Simulation summary

At the HSE06 level, a neutral Se monovacancy (VSe) in AuGa₂Se₄ (P4̄2m, No. 111) (relative to the pure elements, supercell of 28 atoms) (remark: doubtful: it includes the strain energy of another functional's geometry) shows a formation energy of 0.69 eV. At the HSE06 level, a neutral Te monovacancy (VTe) (site 2 of 8) in W₂TiMoTe₈ (P3m1, No. 156) (relative to the pure elements, supercell of 36 atoms) (remark: doubtful: it includes the strain energy of another functional's geometry) shows a formation energy of 2.49 eV. At the r2SCAN level, a neutral In monovacancy (VIn) (12-fold site) in Y₃AgIn₅ (P31m, No. 157) (relative to the pure elements, supercell of 27 atoms) shows a formation energy of 1.25 eV. According to HSE06, a neutral interstitial C atom (Cᵢ) in Pd₅AuIn₆ (P2/m, No. 10) (relative to the pure elements, supercell of 24 atoms) (remark: doubtful: it includes the strain energy of another functional's geometry) has a formation energy of 4.44 eV. At the MACE-MPA-0 (machine-learned potential) level, a neutral Zn antisite on the Sr site (ZnSr) (3-fold site) in Sr₂ZnAsBi (P2₁/m, No. 11) (relative to the pure elements, supercell of 30 atoms) shows a formation energy of 2.24 eV. According to PBEsol, a neutral Mg vacancy in MgZn2WO6 (R3) (40-atom cell, from the pure elements) has a formation energy of 8.19 eV. According to LDA, a neutral As monovacancy (VAs) (site 1 of 2) in Ga₃N₂As (P3m1, No. 156) (relative to the pure elements, supercell of 36 atoms) (remark: doubtful: it includes the strain energy of another functional's geometry) has a formation energy of -1.59 eV. At the r2SCAN level, a neutral As-on-P antisite (site 1 of 4) in In5GaP4As2 (P3m1) (36-atom cell, from the pure elements) shows a formation energy of 0.00 eV.